Calculated properties

formula; symmetry; method; result
TiNiCu2; I4/mmm; r²SCAN; "mass density 7.94 g cm⁻³; E_hull (compound itself excluded from the hull) 50 meV/atom; cohesive energy (E_coh) 4.46 eV atom⁻¹; density of states at the Fermi energy 0.65 per eV per atom"
Bi2AsS2; C2/m; rev-vdW-DF2; "mass density 7.16 g cm⁻³; E_hull (compound itself excluded from the hull) 22 meV/atom"
CuSiTe; P-3m1; r2SCAN+rVV10; "mass density 5.27 g cm⁻³; E_hull (compound itself excluded from the hull) 209 meV/atom; cohesive energy (E_coh) 3.70 eV atom⁻¹; density of states at the Fermi energy 0.29 per eV per atom"
Y₃Sb₅O₁₂; I4̄3m, cubic; r²SCAN; "mass density 5.65 g cm⁻³; cohesive energy (E_coh) 5.37 eV atom⁻¹"
SrLa₁₅Ni₈O₃₂; Cm, monoclinic; r2SCAN+U; "mass density 6.90 g cm⁻³; E_hull (compound itself excluded from the hull) 7 meV/atom; density of states at the Fermi energy 0.03 per eV per atom"
NaSiSe2; P-1; r2SCAN+rVV10; "mass density 3.33 g cm⁻³; E_hull (compound itself excluded from the hull) 2 meV/atom; cohesive energy (E_coh) 3.70 eV atom⁻¹"
Hf₂V₃Si; P6₃/mmc, hexagonal; r²SCAN; "mass density 9.07 g cm⁻³; E_hull (compound itself excluded from the hull) 57 meV/atom; cohesive energy (E_coh) 5.57 eV atom⁻¹; density of states at the Fermi energy 0.59 per eV per atom"
TiMo₆S₈; P1, triclinic; r²SCAN; "mass density 5.43 g cm⁻³; E_hull (compound itself excluded from the hull) 13 meV/atom; cohesive energy (E_coh) 5.05 eV atom⁻¹"